Simulation summary

compound  system  functional  remark  result
the gas-phase reaction GaMe2(NiPr2) → GaHMe2 + iPrN=CMe2  -  CCSD(T)//PBE0-D3(BJ)  not checked against measurements  ΔH_298K for the reaction 120.2 kJ mol⁻¹
CsCl-type MgTl  -  PBEsol + Boltzmann transport with electron-phonon scattering  the same calculation in r2SCAN missed its lab check  resistivity due to electron-phonon scattering at 295 K 9.02 micro-ohm cm; carrier mean free path of the electrons at 295 K, as the ρλ product over the electron-phonon resistivity 9.63 nm
an adlayer of C2H5 on Rh(111)  1.01 nm² cell  rev-vdW-DF2  -  mean formation energy per adsorbate at 7.0 per nm², against CH4(g) and H2(g) 1.20 eV; mean formation energy per adsorbate at 7.9 per nm², against CH4(g) and H2(g) 1.39 eV; mean formation energy per adsorbate at 8.9 per nm², against CH4(g) and H2(g) 1.63 eV
α-cristobalite SiO2(101) with 4.9 single silanols per nm²  surface O atom (bonded to Si, and to Ga of the adsorbate; 0.4 Å below the adsorbate-free surface's top heavy atom) beside the adsorbed product of the step Ga-O-H* + HfCl4 → Ga-O-HfCl3* + HCl (earlier: GaMe3 binds at O-H and loses Me as CH4, then H2O replaces the grafted group's Me with OH, releasing CH4 (twice)), coverage 0.61 per nm²  r2SCAN+rVV10  the product may have lower forms  d_O-Si 1.59 angstrom; length of the O-Ga bond to the adsorbed species 1.78 angstrom
hydroxylated MgO(111), with 13.1 bridging OH per nm²  band of the O-H stretch of weakly hydrogen-bonded OH bonded to three Mg and Mo (2 modes per cell) at the reacting site after the step O-H* + MoO2Cl2 → O-MoO2Cl* + HCl, 0.9 nm² cell  rev-vdW-DF2  the product may have lower forms  ⟨d⟩ of the stretching bonds 0.974 angstrom
amorphous GaZnO_x (Ga/Zn = 1/5)  O atom (bonded to 4 Zn; 2.87 Å from the defect) (the lower in coupling of 2 such) at an O vacancy holding two H (charge +2; as one H on metal and a hydroxyl; the missing O was bonded to 2 Ga and 1 Zn; nearest metals Ga at 1.4 Å, Zn at 1.9 Å, Ga at 2.3 Å, Zn at 3.6 Å and Zn at 3.6 Å)  HSE06 on r2SCAN geometries  such values missed their lab check; a learned potential made the glass; includes a lasting rearrangement of the glass; the sign means little, as η is near 1  oxygen-17 quadrupolar coupling C_Q -1.85 MHz
short-circuited VN(111)/ZrO2(001)/VN(111) capacitor with a polar Pca2_1 film and V-terminated electrodes  8 cation planes thick, rock-salt VN strained to fit the film, abrupt single-domain model, polarization counted from cubic fluorite  r2SCAN+rVV10  not checked against measurements; the electrode is strained by up to 5.0%  out-of-plane polarization ratio P_mid-film/P_bulk 107 %
gas-phase dissociative ionization e⁻ + SnCl4(py) → SnCl4 + pyridine⁺ + 2 e⁻  py: pyridine  B2GP-PLYP-D3(BJ)//ωB97X-D3(BJ)  not checked against measurements  thermodynamic energy threshold E_thr at 0 K 9.87 eV